Computed values

* anatase (titanium(IV) oxide), Sc replacing Ti, charge -1, atom: O with 2 Ti at 1.90 to 1.91 Å and 1 Sc at 2.12 Å, 2.1 Å from the defect: PBEsol ΔSCF on r2SCAN geometries (remark: such values missed their lab check) ΔEB(O 1s) relative to the perfect crystal -0.23 eV
* gas-phase dissociative ionization e⁻ + Co(CO)2(NO)(CNMe) → Co(CO)(NO)(CNMe)⁺ + CO + 2 e⁻, CNMe: methyl isocyanide: r2SCAN-D4//ωB97X-D3(BJ) (remark: not checked against measurements) Eth (thermochemical, 0 K) 8.92 eV
* gaseous Ni(EtCp)⁺, triplet, cation of: (ethylcyclopentadienyl)nickel: ωB97M-V//ωB97X-D3(BJ) (remark: the singlet is spin-contaminated, so the true gap is probably about twice this; a ground state's spin is unsure) relative electronic energy of the singlet (triplet = 0) 0.33 eV
* glassy Si2N2O, reaction Si-N + H2O → Si-OH + H-N of one molecule with one Si-N bond, before exposure to the molecule, at a single typical 1.75 Å bond, target Si 4-fold coordinated by N, leaving N 3-fold by Si at 90° and 151° to the bond: r2SCAN+rVV10 (remark: a learned potential made the glass) net Bader charge of the silicon atom under attack 3.11 e, Bader effective charge of the departing N atom -2.29 e
* h-boron nitride, Se replacing N, Δμi = 0 for all elements, relative to the elemental phases: HSE06 (remark: not checked against measurements) formation energy ΔEf with the Fermi level at the center of the bandgap 6.34 eV, favored charge state for the Fermi level at the gap center 1 e, energy of formation for net charge +1 with the electron chemical potential at the VBM 3.58 eV, energy of formation for net charge 0 with the electron chemical potential at the VBM 7.47 eV, energy of formation for net charge -1 with the electron chemical potential at the VBM 11.81 eV
* β-trisilicon tetranitride, H at an interstitial site, charge 0, spin 1/2, about C3h symmetry, nucleus: N with 3 Si at 1.74 Å, 2.44 Å from the atom with the most spin, mean of 3 alike: HSE06 (remark: this charge is never the stable one) site-projected net spin of p character (PAW sphere) 0.030 electrons
* clean TiN(100) surface, reaction HfCl4 → HfCl3* + Cl* at a full inhibitor layer of butylphosphonic acid (bound by BuPO3H2 → PC4H10O3* + ½ H2; 5.6 per nm²), supercell area 1.78 nm², p_gas = 10 Pa: transition-state theory on optB88-vdW//r2SCAN+rVV10 (remark: not checked against measurements; from a constrained structure, not a true saddle; its electronic state is in doubt; the final products' energy is unknown; with estimated vibrations) log10 of the net turnover frequency in s⁻¹ at 150 °C, neglecting competing reactions -90.3, log10 of the net turnover frequency in s⁻¹ at 250 °C, neglecting competing reactions -73.3, log10 of the net turnover frequency in s⁻¹ at 350 °C, neglecting competing reactions -61.7
* MoF2(ads) → MoF(ads) + F(ads) on the Mo(111) surface: harmonic transition-state theory on r2SCAN+rVV10//rev-vdW-DF2 (remark: the same calculation in rev-vdW-DF2 missed its lab check on barriers) log10 of the forward rate constant in s⁻¹ at 200 °C 8.9, log10 of the forward rate constant in s⁻¹ at 300 °C 9.6, log10 of the forward rate constant in s⁻¹ at 400 °C 10.1, log₁₀(k_−1/s⁻¹), reverse step, per site with θ = 1 for each reacting adsorbate, T = 300 °C 11.1
* amorphous SiO2 with 4.1 OH per nm², C atom (in C7H8OSi; bonded to 2 C and Si) of the adsorbed product of the step O-H* + O-SiPh(OMe)2* → (O)2SiPh(OMe)* + MeOH (earlier: SiPh(OMe)3 binds at O-H and loses OMe as MeOH), coverage 0.69 per nm²: r2SCAN ΔSCF on r2SCAN+rVV10 geometries (remark: not checked against measurements; one small patch, and a learned potential made the glass; the surface is metastable, as it has a lower form; the product may have lower forms) core-level C 1s binding-energy shift (relative to C bonded to 2 C and Si in gaseous SiPh(OMe)3) 0.33 eV, initial-state part of the C 1s shift (relative to C bonded to 2 C and Si in gaseous SiPh(OMe)3) 0.85 eV, final-state (screening) part of the C 1s shift (relative to C bonded to 2 C and Si in gaseous SiPh(OMe)3) -0.52 eV
* Co(0001) (clean surface), Al atom (in AlCl; bonded to Cl, and to 3 Co of the surface) of reacted AlCl3 (split into AlCl (on Co) and 2 × Cl (on Co)), adsorption density 1.19 nm⁻²: PBEsol ΔSCF on r2SCAN+rVV10 geometries (remark: not checked against measurements; other products may be lower) Al 2p3/2 binding energy shift relative to Al bonded to 3 Cl in gas-phase AlCl3, with the work function of the adsorbate-free surface added -4.28 eV
* ZB gallium monoarsenide, Sb replacing Ga, charge 0, atom: Sb with 4 As at 2.69 to 2.74 Å, part of the defect: HSE06 ΔSCF on r2SCAN geometries (remark: such values missed their lab check, which had only other elements; one k-point can split like atoms by about 0.3 eV) ΔEB(Sb 3d) relative to Sb_Ga (q = +2) -1.64 eV
* ZrO2 (Pca2₁), σij = 0 for all components: r2SCAN (remark: not checked against measurements) bulk modulus (Voigt–Reuss–Hill average) 206 GPa, Hill-averaged shear modulus 107 GPa
* α-Al2O3 (R-3c), interstitial Ru, net spin 1 μB at charge +3 and 0 μB at charge +2, in a metastable form at charge +2: DD-r2SCAN (remark: such values missed their lab check) PL FWHM (0 K, electron capture, initial charge +3) 0.76 eV, PL FWHM (0 K, hole capture, initial charge +2) 0.74 eV
* monoclinic (P21/c) ZrO2 with Sc on 3.12% of the cation sites and Ta on 3.12% of the cation sites, stress-free, one quasi-random Zr30ScTaO64 cell: r2SCAN+rVV10 (remark: not checked against measurements) orientationally averaged ε∞ 4.91
* HfAl (No. 63), 0.2 at.% Al-rich: PBEsol + dilute-defect thermodynamics (remark: the same calculation in r2SCAN missed its lab check on diffusion in compounds; a lower path may exist) apparent a-axis diffusion activation energy at 300 °C, Al antisite–vacancy complex mechanism, formation plus migration 3.79 eV, Q_eff for a-axis diffusion via divacancies at 300 °C, E_f + Em 5.26 eV
* Cu2O(100) model of the Cu native oxide, with 5.6 bridging OH sites per nm², reaction O-H* + RuO4 → O* and (RuO4·H)*, 1.43 nm² of surface per supercell: rev-vdW-DF2//r2SCAN+rVV10 (remark: not checked against measurements; its electronic state is in doubt) energy change of reaction from isolated reactants to adsorbed products -0.84 eV
* an adlayer of NO on Ni/Si-terminated NiSi(010) (axes b < a < c), 1.16 nm² cell: RPBE//rev-vdW-DF2 (remark: not checked against measurements) integral adsorption energy per adsorbate at 0.9 nm⁻² (negative if bound) -1.84 eV, integral adsorption energy per adsorbate at 3.5 nm⁻² (negative if bound) -1.89 eV, integral adsorption energy per adsorbate at 4.3 nm⁻² (negative if bound) -1.70 eV, integral adsorption energy per adsorbate at 5.2 nm⁻² (negative if bound) -1.61 eV, integral adsorption energy per adsorbate at 6.9 nm⁻² (negative if bound) -1.46 eV
* WZ Al0.75Sc0.25N(0001) between (0001)-oriented cobalt plates with no voltage across them, 8 cation planes thick, ordered alloy with zigzag chains of the rarer cation, hcp Co strained to fit the film, abrupt single-domain model, planes counted from the interface that the polarization points away from: r2SCAN+rVV10 (remark: not checked against measurements; an electrode reconstructed) average cation Bader charge in cation layer 1 2.25 e, average cation Bader charge in cation layer 2 2.27 e, average cation Bader charge in cation layer 3 2.27 e, average cation Bader charge in cation layer 4 2.27 e, average cation Bader charge in cation layer 5 2.26 e, average cation Bader charge in cation layer 6 2.26 e
* dissociation step *Al(CH3)3I → *Al(CH3)2I + *CH3 on the Al-terminated (001) facet of theta-phase CuAl2: harmonic transition-state theory on rev-vdW-DF2 (remark: this method missed its lab check on barriers) log10 of the forward rate constant in s⁻¹ at 200 °C 9.1, log10 of the forward rate constant in s⁻¹ at 300 °C 9.8, log10 of the forward rate constant in s⁻¹ at 400 °C 10.3, log₁₀(k_−1/s⁻¹), reverse step, per site with θ = 1 for each reacting adsorbate, T = 300 °C 4.7
* 2H-molybdenum(IV) selenide (No. 194), As replacing Se: HSE06 (remark: not checked against measurements) highest stable defect charge state 0.00 e, lowest stable charge state -1 e
* Σ3 (111)[1-10] symmetric tilt grain boundary of CsCl-structured RuAl with substitutional Ti on Ru sites, boundary loaded with 1.62 solute atoms per nm²: r2SCAN (remark: not checked against measurements) minimum E_seg with respect to an equivalent bulk RuAl site (negative if bound) -0.67 eV
* InGaZnO4 (amorphous, quench rate = 3 K/ps), In atom (bonded to 5 O; 3.67 Å from the defect) at interstitial H (charge +1; as a hydroxyl; nearest metals Zn at 2.4 Å, Zn at 2.5 Å, In at 2.6 Å, In at 2.8 Å and Ga at 3.3 Å): LAK on r2SCAN geometries (remark: such values missed their lab check, which had only other elements; a learned potential made the glass) ¹¹⁵In NMR quadrupolar coupling parameter C_Q 214 MHz
* rebonded SB step model of otherwise clean Si(001)-(2 × 1), reaction SiH2Cl* → SiHCl* + H* (decomposition of an adsorbed fragment; the group's H moves to a surface Si atom that is two bonds from its site, and its Si atom bonds to a surface Si atom that is bonded to its site) at two neighbouring rebonded atoms at a step's foot (Si-SiH2Cl and Si-Cl), slab model with a 4.73 nm² lateral cell: transition-state theory on rev-vdW-DF2//r2SCAN+rVV10 (remark: r2SCAN+rVV10 missed its lab check on barriers; a bare dimer is flat rather than buckled in some state; its electronic state is in doubt; the steps were kept buckled, though a level form with spins is lower in some methods) log10(k/s⁻¹) at 400 °C 8.6, log10(k/s⁻¹) at 600 °C 9.6, log10(k/s⁻¹) at 800 °C 10.2, log10(k/s⁻¹) at 1000 °C 10.7
* trimethylaluminium on clean Ru(10-10), coverage 1.09 per nm², reacted: split into AlCH3 (on Ru) and 2 × CH3 (on Ru), 2 Al-C bonds opened: r2SCAN+rVV10 (remark: this method missed its lab check; counts from the monomer, though the vapour can be largely dimers; other products may be lower) reactive adsorption energy from the gas (negative if exothermic) -3.94 eV